DFT results

* ordered Ta0.5Nb0.5W [P4/mmm], Ti incorporated on the Ta sublattice, on 1 of 8 sublattice sites: r²SCAN+SOC substitution energy 0.5 eV
* Ta2NbAl9 [I4/mmm], Fe incorporated on the Al sublattice (site 4 of 4), on 1 of 36 sublattice sites: SevenNet-l3i5 (machine-learned potential) substitution energy 1.2 eV
* ZrCu4Al [F-43m], Sn incorporated on the Al sublattice, on 1 of 4 sublattice sites: r²SCAN+SOC substitution energy 0.8 eV
* CuSiO3 [Pmma], Pt substituting for Cu, 1 in 6: MS1 (remark: not the ground state; doubtful: it includes the strain energy of another functional's geometry) substitution energy 1.9 eV